| Formula | Space group | Functional | Result |
|---|---|---|---|
| La₂Pd₂Y | P4/mbm | r²SCAN | average partial charge on lanthanum by Bader partitioning 1.20 e; average partial charge on yttrium by Bader partitioning 0.87 e; average partial charge on palladium by Bader partitioning -1.63 e |
| Cr₂CuMn₃O₂₄P₆ | P1 | r2SCAN+U | total magnetic moment per atom 0.00 μB per atom |